Calculated properties

r2SCAN+U gives TlFeOF2 [P4/mmm] a V/N of 13.6 Å^3/atom. r2SCAN+U gives KCuO [No. 63] an E_f of -1.13 eV per atom. HSEsol predicts that AuSi₂P₃ [No. 44] has a net spin moment of 0.00 Bohr magnetons per atom. r2SCAN+rVV10 predicts that a (010)-oriented KAgSe surface [No. 63] has a surface formation energy of 0.41 J m-2. r2SCAN gives Cs₈Ta₆O₁₉ (cesium hexatantalate) [No. 87] an electronic contribution to the dielectric constant from r2SCAN of 2.99. PBEsol predicts that a (112)-oriented Cs₃Ag₂ surface [No. 12] has a work function φ of 2.43 eV. r2SCAN predicts that NbNF [No. 109] has a maximum local magnetic moment of 0.44 μB, a Js of 0.27 T and an energy of the lowest non-ferromagnetic order relative to the ferromagnetic state of 11 meV per magnetic atom. r2SCAN gives CsAgF₂ [No. 123] a modulus of rigidity of 15 GPa and a Young's modulus (Y) of 39 GPa. HSE06 predicts that HgCd₃Sb₃As₂P₃ [No. 1] has a net spin moment of 0.00 Bohr magnetons per atom. r2SCAN predicts that a (0001)-oriented Lu₅In₅Te₈Se₂ surface [No. 160] (remark: may be polar) has a surface formation energy of 0.14 J m-2. r2SCANh gives PbNiMn₂O₆ [No. 148] (remark: the magnetic order is undecided) a net spin moment of 0.00 Bohr magnetons per atom. When WSe2 (P63/mmc) is measured, the density is 9.2 g/cm³ (hexagonal, 298 K) and the cohesive energy is 5.13 eV per atom (heats of formation). r2SCAN+rVV10 predicts that 2H-WSe2 [P63/mmc] has a crystal density of 9.00 g cm⁻³, an E_compound − E_competing phases of 8 meV atom⁻¹ and a cohesive energy Ec of 5.21 eV per atom. HSE06 predicts that KNa₅AlAs₃ [No. 2] has a theoretical electronic band gap of 1.24 eV. r2SCAN predicts that Ca2LaTi3N6 [Pmmn] has an E_f of -1.66 eV per atom. r2SCAN gives CaMnNH [No. 11] a maximum local magnetic moment of 3.39 μB and a Js of 0.00 T. r2SCAN+rVV10 gives CuHgCdInS₄ [No. 82] a bulk modulus of 69 GPa. r2SCAN+U predicts that paramelaconite (Cu₄O₃) has a bulk modulus of 137 GPa. r2SCAN predicts that In₃GeO₆ [No. 148] has a bulk modulus of 160 GPa. HSE06 predicts that Al₂Sn₂O₇ [No. 227] has a theoretical minimum direct band gap of 1.98 eV and a theoretical band gap in the presence of spin-orbit coupling of 1.91 eV. r2SCAN gives PtSe [No. 84] a theoretical electronic band gap of 0.31 eV. r2SCAN+U gives a (010)-oriented Hg₃NiO₅ surface [No. 15] (no spin) a surface formation energy of 0.17 J m-2. HSE06 gives SnBNSe [P21] a theoretical electronic band gap of 1.87 eV. r2SCAN+U gives Be₂Fe₂GeSiO₈ [No. 146] a crystal density of 3.82 g cm⁻³ and an E_compound − E_competing phases of 47 meV atom⁻¹. r2SCAN gives LiBO2 [I-42d] (temperature: 300, grain: 20) a highest principal lattice thermal conductivity (LTC) at 300 K from an r2SCAN phonon BTE calculation of 37.89 W m⁻¹ K⁻¹, an isotopically pure average lattice thermal conductivity at 300 K (r2SCAN, BTE) of 36.49 W m⁻¹ K⁻¹, a Γ_4ph/Γ_total of heat-carrying phonons at 300 K (r2SCAN, BTE) of 3.8 %, a Λ at κ_cum/κL = 0.5 (r2SCAN phonon BTE, 300 K) of 72.5 nm, a r2SCAN phonon thermal conductivity in the a direction at 300 K from Boltzmann transport theory of 34.00 W m⁻¹ K⁻¹ and a lattice thermal cond. κ_latt ∥ b (T = 300 K, r2SCAN, Boltzmann eq.) of 34.00 W m⁻¹ K⁻¹.